Simulation summary

amorphous HfO2 film surface with an areal OH density of 6.7/nm², reaction O-H* + Hf(NMe2)4 → O-Hf(NMe2)3* + HNMe2 (Hf(NMe2)4 = tetrakis(dimethylamido)hafnium) at a full inhibitor layer of (dimethylamino)dimethyl(3,3,3-trifluoropropyl)silane (bound by SiMe2(C2H4CF3)(NMe2) + H* → SiC5H10F3* + C2H7N; 1.7 per nm²), less one molecule per cell,, 1.19 nm² slab cell, gas phase at 10 Pa | transition-state theory on HSE06-D3(BJ)//r2SCAN+rVV10 (remark: not checked against measurements; from a constrained structure, not a true saddle; one patch of a glass that a learned potential made; the true top may be higher; with estimated vibrations) | log10 of the net turnover frequency in s⁻¹ at 150 °C, neglecting competing reactions: 4.1 | log10 of the net turnover frequency in s⁻¹ at 250 °C, neglecting competing reactions: 4.0 | log10 of the net turnover frequency in s⁻¹ at 350 °C, neglecting competing reactions: 2.6
bare Ru(0001), reaction [C4H7O]* + HfCp2Me2 → Me* + [C4H7O]Hf(C5H5)2Me* (HfCp2Me2 = bis(cyclopentadienyl)dimethylhafnium) at a full inhibitor layer of butanal (bound by butanal → C4H7O* + ½ H2; 3.8 per nm²), 1.57 nm² cell, gas at 10 Pa | transition-state theory on rev-vdW-DF2//r2SCAN+rVV10 (remark: not checked against measurements; the product can fall back, so it assumes a further step that takes 1 s; with estimated vibrations) | log10 of the net turnover frequency in s⁻¹ at 150 °C, neglecting competing reactions: -6.4 | log10 of the net turnover frequency in s⁻¹ at 250 °C, neglecting competing reactions: -7.3 | log10 of the net turnover frequency in s⁻¹ at 350 °C, neglecting competing reactions: -8.4
clean tungsten (110) surface, reaction Hf(MeCp)2Me2 → Hf(MeCp)Me2* + MeCp* (Hf(MeCp)2Me2 = dimethylbis(methylcyclopentadienyl)hafnium) at a full inhibitor layer of butanethiol (bound by BuSH → C4H9S* + ½ H2; 6.1 per nm²), 1.48 nm² slab cell, gas phase at 10 Pa | transition-state theory on rev-vdW-DF2//r2SCAN+rVV10 (remark: not checked against measurements; a structure isn't fully relaxed; a surface atom is drawn up, over an unknown barrier; from a constrained structure, not a true saddle; its electronic state is in doubt; the final products' energy is unknown; the inhibitors move aside, over an unknown barrier; the top may be a constrained point on the way into the layer; with estimated vibrations) | log10 of the net turnover frequency in s⁻¹ at 150 °C, neglecting competing reactions: -111.6 | log10 of the net turnover frequency in s⁻¹ at 250 °C, neglecting competing reactions: -90.9 | log10 of the net turnover frequency in s⁻¹ at 350 °C, neglecting competing reactions: -76.8
amorphous SiO2 film surface with an areal OH density of 4.1/nm², reaction O-[C3H9Si]* + Co(iPr-amd)2 → O-Co(iPr-amd)* + [C3H9Si]iPr-amd (Co(iPr-amd)2 = bis(N,N'-diisopropylacetamidinato)cobalt) at a full inhibitor layer of (dimethylamino)trimethylsilane (bound by SiMe3(NMe2) + H* → SiC3H9* + C2H7N; 2.8 per nm²), less one molecule per cell,, 1.45 nm² slab cell, gas phase at 10 Pa | transition-state theory on ωB97M-V//r2SCAN+rVV10 (remark: not checked against measurements; a higher saddle may lie on the way; an unconfirmed saddle; one patch of a glass that a learned potential made; the separated products may be too high; the slab has a lower form; with estimated vibrations) | log10 of the net turnover frequency in s⁻¹ at 150 °C, neglecting competing reactions: -30.7 | log10 of the net turnover frequency in s⁻¹ at 250 °C, neglecting competing reactions: -25.8 | log10 of the net turnover frequency in s⁻¹ at 350 °C, neglecting competing reactions: -22.5
O-terminated TiN(111) with 1 ML O on the sites of the next N layer and H on 1/3 of the O atoms, reaction O-H* + Ru(cymene)(chd) → O-Ru(cymene)(chd·H)* (Ru(cymene)(chd) = (1,3-cyclohexadiene)(p-cymene)ruthenium), 0.93 nm² slab cell, gas phase at 10 Pa | transition-state theory on optB88-vdW//r2SCAN+rVV10 (remark: r2SCAN+rVV10 missed its lab check on sticking probabilities; a higher saddle may lie on the way; crowded by its periodic images; the product can fall back, so it assumes a further step that takes 1 s) | log10 of the net turnover frequency in s⁻¹ at 150 °C, neglecting competing reactions: -5.8 | log10 of the net turnover frequency in s⁻¹ at 250 °C, neglecting competing reactions: -5.5 | log10 of the net turnover frequency in s⁻¹ at 350 °C, neglecting competing reactions: -7.0 | log10 of the net turnover frequency in s⁻¹ at 450 °C, neglecting competing reactions: -8.1
clean copper (111) surface, reaction MoO2Cl2 → MoO2Cl* + Cl* at a full inhibitor layer of acetic acid (bound by AcOH → C2H3O2* + ½ H2; 6.7 per nm²), less one molecule per cell,, 1.48 nm² slab cell, gas phase at 10 Pa | transition-state theory on r2SCAN+rVV10 (remark: not checked against measurements; a small barrier may precede the bound state; from a constrained structure, not a true saddle; the inhibitors move aside, over an unknown barrier; the product can fall back, so it assumes a further step that takes 1 s; the top is only an upper limit; the top may be a constrained point on the way into the layer; with estimated vibrations) | log10 of the net turnover frequency in s⁻¹ at 250 °C, neglecting competing reactions: -0.4 | log10 of the net turnover frequency in s⁻¹ at 400 °C, neglecting competing reactions: -0.7 | log10 of the net turnover frequency in s⁻¹ at 550 °C, neglecting competing reactions: -2.8
amorphous Al2O3 with 7.2 OH per nm², reaction O-H* + MoCl5 → O-MoCl4* + HCl at a full inhibitor layer of (dimethylamino)dimethyl(3,3,3-trifluoropropyl)silane (bound by SiMe2(C2H4CF3)(NMe2) + H* → SiC5H10F3* + C2H7N; 1.8 per nm²), 1.11 nm² cell, gas at 10 Pa | transition-state theory on rev-vdW-DF2//r2SCAN+rVV10 (remark: not checked against measurements; an unconfirmed saddle; one patch of a glass that a learned potential made; the slab has a lower form; with estimated vibrations) | log10 of the net turnover frequency in s⁻¹ at 250 °C, neglecting competing reactions: -7.8 | log10 of the net turnover frequency in s⁻¹ at 400 °C, neglecting competing reactions: -6.5 | log10 of the net turnover frequency in s⁻¹ at 550 °C, neglecting competing reactions: -5.7
amorphous Si2N2O substrate exposing 1.7 NH2, 3.4 OH and 3.4 NH sites per square nanometer, reaction O-H* + Hf(MeCp)2Me(OMe) → O-Hf(MeCp)2(OMe)* + CH4 (Hf(MeCp)2Me(OMe) = methoxo(methyl)bis(methylcyclopentadienyl)hafnium), 1.18 nm² slab cell, gas phase at 10 Pa | transition-state theory on ωB97M-V//r2SCAN+rVV10 (remark: r2SCAN+rVV10 missed its lab check on sticking probabilities; its edge-sharing tetrahedra may be unusually reactive; one patch of a glass that a learned potential made; the slab has a lower form; with estimated vibrations) | log10 of the net turnover frequency in s⁻¹ at 150 °C, neglecting competing reactions: -1.7 | log10 of the net turnover frequency in s⁻¹ at 250 °C, neglecting competing reactions: -2.2 | log10 of the net turnover frequency in s⁻¹ at 350 °C, neglecting competing reactions: -2.6 | log10 of the net turnover frequency in s⁻¹ at 450 °C, neglecting competing reactions: -2.8
amorphous MoO3 with 4.1 × 10¹⁴ OH/cm² (model of Mo native oxide), reaction [C2H5O]* + Ru(EtCp)2 → EtCp* + [C2H5O]Ru(EtCp) (Ru(EtCp)2 = bis(ethylcyclopentadienyl)ruthenium) at a full inhibitor layer of ethanol (bound by EtOH + OH* → C2H5O* + H2O; 3.4 per nm²), less one molecule per cell,, 1.46 nm² slab cell, gas phase at 10 Pa | transition-state theory on r2SCAN+rVV10 (remark: not checked against measurements; no saddle was found; one patch of a glass that a learned potential made; the adsorbed precursor is ionized, so this holds only at about one per cell; the products lie above the transition state; with estimated vibrations) | log10 of the net turnover frequency in s⁻¹ at 150 °C, neglecting competing reactions: -23.8 | log10 of the net turnover frequency in s⁻¹ at 250 °C, neglecting competing reactions: -18.5 | log10 of the net turnover frequency in s⁻¹ at 350 °C, neglecting competing reactions: -15.0
Si(100)-(2×1), with one NH2 and one H on each dimer, and every NH2 on the same side of the row, reaction [C4H9S]* + Hf(NMe2)4 → NMe2* + [C4H9S]Hf(NMe2)3 (Hf(NMe2)4 = tetrakis(dimethylamido)hafnium) at a full inhibitor layer of butanethiol (bound by BuSH + NH2* → C4H9S* + NH3; 3.4 per nm²), 1.18 nm² cell, gas at 10 Pa | transition-state theory on rev-vdW-DF2//r2SCAN+rVV10 (remark: not checked against measurements; with estimated vibrations) | log10 of the net turnover frequency in s⁻¹ at 150 °C, neglecting competing reactions: -26.2 | log10 of the net turnover frequency in s⁻¹ at 250 °C, neglecting competing reactions: -22.3 | log10 of the net turnover frequency in s⁻¹ at 350 °C, neglecting competing reactions: -19.5
bare Mo(110), reaction C5H13O2Si* + H2 → C5H14O2Si + H* at a full inhibitor layer of trimethoxy(propyl)silane (bound by Si(nPr)(OMe)3 → SiC5H13O2* + CH2O* + ½ H2; 2.0 per nm²), 1.54 nm² cell, gas at 10 Pa | transition-state theory on rev-vdW-DF2//r2SCAN+rVV10 (remark: r2SCAN+rVV10 missed its lab check on layers' densities and losses; a lower path may exist; an unconfirmed saddle; the loss may only thin the layer; the saddle may be that of another motion; with estimated vibrations) | log10 of the net turnover frequency in s⁻¹ at 150 °C, neglecting competing reactions: -8.9 | log10 of the net turnover frequency in s⁻¹ at 250 °C, neglecting competing reactions: -6.4 | log10 of the net turnover frequency in s⁻¹ at 350 °C, neglecting competing reactions: -4.8 | log10 of the net turnover frequency in s⁻¹ at 450 °C, neglecting competing reactions: -3.5
native cobalt oxide, modelled as wurtzite CoO(0001) with 5.7 bridging OH/nm², reaction O-[C3H9Si]* + HfCl4 → O-HfCl3* + [C3H9Si]Cl at a full inhibitor layer of (dimethylamino)trimethylsilane (bound by SiMe3(NMe2) + H* → SiC3H9* + C2H7N; 2.8 per nm²), 1.40 nm² slab cell, gas phase at 10 Pa | transition-state theory on r2SCAN+rVV10 (remark: not checked against measurements; other bonds change too; with estimated vibrations) | log10 of the net turnover frequency in s⁻¹ at 150 °C, neglecting competing reactions: -11.7 | log10 of the net turnover frequency in s⁻¹ at 250 °C, neglecting competing reactions: -10.0 | log10 of the net turnover frequency in s⁻¹ at 350 °C, neglecting competing reactions: -8.8
bare Pt(111), reaction [C4H7O]* + MoCl5 → Cl* + [C4H7O]MoCl4* at a full inhibitor layer of butanal (bound by butanal → C4H7O* + ½ H2; 5.4 per nm²), 1.67 nm² cell, gas at 10 Pa | transition-state theory on optB88-vdW//r2SCAN+rVV10 (remark: not checked against measurements; an unconfirmed saddle; the adsorbed precursor is ionized, so this holds only at about one per cell; the product can fall back, so it assumes a further step that takes 1 s; the reference layer relaxed to a lower form; with estimated vibrations) | log10 of the net turnover frequency in s⁻¹ at 250 °C, neglecting competing reactions: -24.0 | log10 of the net turnover frequency in s⁻¹ at 400 °C, neglecting competing reactions: -21.7 | log10 of the net turnover frequency in s⁻¹ at 550 °C, neglecting competing reactions: -20.2
disordered RuO2 layer on Ru(0001), with 3.8 OH per nm² (a model of ruthenium's native oxide), reaction Mo(NtBu)2(NMe2)2 → C12H29MoN4* + H* (by C-H scission; Mo(NtBu)2(NMe2)2 = bis(tert-butylimido)bis(dimethylamido)molybdenum), 1.57 nm² cell, gas at 10 Pa | transition-state theory on r2SCAN+rVV10 (remark: this method missed its lab check on sticking probabilities; includes a change of the surface's moments; one patch of a glass that a learned potential made; the product can fall back, so it assumes a further step that takes 1 s; with estimated vibrations) | log10 of the net turnover frequency in s⁻¹ at 150 °C, neglecting competing reactions: -4.9 | log10 of the net turnover frequency in s⁻¹ at 250 °C, neglecting competing reactions: -4.0 | log10 of the net turnover frequency in s⁻¹ at 350 °C, neglecting competing reactions: -3.4 | log10 of the net turnover frequency in s⁻¹ at 450 °C, neglecting competing reactions: -3.0
Si0.5Ge0.5(100), with OH on each dimer's Si and H on its Ge, on alternate sides of the row, reaction MoF6 → MoF6* (in which the surface's Si-Ge bond parts), 1.22 nm² cell, gas at 10 Pa | transition-state theory on r2SCAN+rVV10 (remark: this method missed its lab check on sticking probabilities; a spin crossing wasn't calculated; an electron probably moves on adsorption; its electronic state is in doubt; one random arrangement of the alloy; other bonds change too; the path was followed in a higher electronic state; with estimated vibrations) | log10 of the net turnover frequency in s⁻¹ at 150 °C, neglecting competing reactions: 4.1 | log10 of the net turnover frequency in s⁻¹ at 250 °C, neglecting competing reactions: 3.8 | log10 of the net turnover frequency in s⁻¹ at 350 °C, neglecting competing reactions: 3.3 | log10 of the net turnover frequency in s⁻¹ at 450 °C, neglecting competing reactions: 2.6
bare NiAl(110) slab, reaction Hf(OtBu)4 → C16H35HfO4* + H* (by C-H scission; Hf(OtBu)4 = tetrakis(tert-butoxo)hafnium), 0.92 nm² slab cell, gas phase at 10 Pa | transition-state theory on optB88-vdW//r2SCAN+rVV10 (remark: r2SCAN+rVV10 missed its lab check on sticking probabilities; assumes that the H is carried off; crowded by its periodic images) | log10 of the net turnover frequency in s⁻¹ at 150 °C, neglecting competing reactions: 1.3 | log10 of the net turnover frequency in s⁻¹ at 250 °C, neglecting competing reactions: 2.4 | log10 of the net turnover frequency in s⁻¹ at 350 °C, neglecting competing reactions: 0.8 | log10 of the net turnover frequency in s⁻¹ at 450 °C, neglecting competing reactions: -0.3
clean c-TaN(100), distorted, reaction HfCl4 → HfCl4* (between the inhibitors) at a full inhibitor layer of 3-hexyne (bound by hexyne → C6H9* + ½ H2; 3.2 per nm²), less one molecule per cell,, 1.54 nm² slab cell, gas phase at 10 Pa | transition-state theory on r2SCAN+rVV10 (remark: not checked against measurements; from a constrained structure, not a true saddle; its electronic state is in doubt; the ideal slab's distortion is peculiar to this cell; the top may be a constrained point on the way into the layer; with estimated vibrations) | log10 of the net turnover frequency in s⁻¹ at 150 °C, neglecting competing reactions: 4.1 | log10 of the net turnover frequency in s⁻¹ at 250 °C, neglecting competing reactions: 3.7 | log10 of the net turnover frequency in s⁻¹ at 350 °C, neglecting competing reactions: 3.1
hydroxylated wurtzite ZnO(0001) (5.6 bridging OH/nm²), reaction Ru(tmm)(CO)3 → Ru(tmm)(CO)2* + CO (Ru(tmm)(CO)3 = tricarbonyl(trimethylenemethane)ruthenium) at a full inhibitor layer of (dimethylamino)trimethylsilane (bound by SiMe3(NMe2) + H* → SiC3H9* + C2H7N; 2.8 per nm²), 1.44 nm² slab cell, gas phase at 10 Pa | transition-state theory on rev-vdW-DF2//r2SCAN+rVV10 (remark: not checked against measurements; a structure isn't fully relaxed; from a constrained structure, not a true saddle; the final products' energy is unknown; the polar slab has an unscreened field; with estimated vibrations) | log10 of the net turnover frequency in s⁻¹ at 150 °C, neglecting competing reactions: -41.6 | log10 of the net turnover frequency in s⁻¹ at 250 °C, neglecting competing reactions: -33.9 | log10 of the net turnover frequency in s⁻¹ at 350 °C, neglecting competing reactions: -28.6
amorphous TiO2 with 4.1 OH per nm², carrying the product of O-H* + Ru(chd)(CO)3 → O-Ru(CO)3(chd·H)*, reaction Ru(CO)3(chd·H)* + H2 → RuH(CO)3* + chd·H2, 1.46 nm² cell, gas at 10 Pa | transition-state theory on rev-vdW-DF2//r2SCAN+rVV10 (remark: not checked against measurements; one patch of a glass that a learned potential made) | log10 of the net turnover frequency in s⁻¹ at 150 °C, neglecting competing reactions: -9.8 | log10 of the net turnover frequency in s⁻¹ at 250 °C, neglecting competing reactions: -7.3 | log10 of the net turnover frequency in s⁻¹ at 350 °C, neglecting competing reactions: -5.6 | log10 of the net turnover frequency in s⁻¹ at 450 °C, neglecting competing reactions: -4.3
bare tetragonal W2N(001) in the β-Mo2N structure, reaction Ru(tmm)(CO)3 → C7H5O3Ru* + H* (by C-H scission, on the surface's metal atoms; Ru(tmm)(CO)3 = tricarbonyl(trimethylenemethane)ruthenium), 1.46 nm² slab cell, gas phase at 10 Pa | transition-state theory on rev-vdW-DF2//r2SCAN+rVV10 (remark: this method missed its lab check on sticking probabilities; assumes that the H is carried off; its electronic state is in doubt; the adsorbed molecule has a nearly broken bond; the slab has a lower form) | log10 of the net turnover frequency in s⁻¹ at 150 °C, neglecting competing reactions: 4.2 | log10 of the net turnover frequency in s⁻¹ at 250 °C, neglecting competing reactions: 4.2 | log10 of the net turnover frequency in s⁻¹ at 350 °C, neglecting competing reactions: 4.1 | log10 of the net turnover frequency in s⁻¹ at 450 °C, neglecting competing reactions: 4.1